First-principles data

Crystal, System, Method, Remark, Integrated spin magnetization in the atom's Voronoi volume [electrons]
monoclinic HfO2, "Ba–Nb defect pair (Ba(Hf)–Nb(Hf)), charge 0, spin 1/2, about C1 symmetry, nucleus: Nb with 7 O at 1.82 to 2.28 Å, part of the defect, 4.68 Å from the atom with the most spin", r²SCAN on HSE06 geometries, this charge is never the stable one, 0.000
4H-SiC, "Pt at the Si position (Pt(Si)), 4H polytype, charge -1, spin 3/2, on the hexagonal site of Si, about C3v symmetry, nucleus: Pt with 4 C at 2.07 to 2.09 Å, part of the defect and with the most spin", r²SCAN on HSE06 geometries, -, 1.011